Simulation summary

crystal, space group, case, method, remark, result
Ca2PtAuN, "P4/mmm, no. 123", -, BLYP, -, formation energy from the elements -1.0 eV atom⁻¹
Cs4AuBr3, "Cmmm, no. 65", -, PBEsol, -, electron band mass 0.61 m_0
VTa2NbC4, "P4/mmm, no. 123", in the unit cell of TiTa2NbC4, r2SCAN+rVV10, -, density of states within about 0.2 eV of the Fermi energy 0.443 states/eV per atom
Ba2CoZnN, "P4/mmm, no. 123", -, MS0, -, density of states within about 0.2 eV of the Fermi energy 0.514 states/eV per atom
Sr2AgO2Br, "R-3m, no. 166", -, AM05, doubtful: it includes the strain energy of another functional's geometry, formation energy from the elements -2.0 eV atom⁻¹
RaMgPH, "P3m1, no. 156", (0001)-plane biaxial strain: -1%, r2SCAN+D3(BJ), without LO-TO splitting, maximum zone-center phonon frequency (no LO-TO splitting) 1053 cm⁻¹
Au3Zn2Al, Cmmm, -, HSE03, -, volume per atom 16 Å3/atom
Al3BNP3, Cm, -, MACE-MPA-0 (machine-learned potential), without LO-TO splitting, maximum zone-center phonon frequency (no LO-TO splitting) 637 cm⁻¹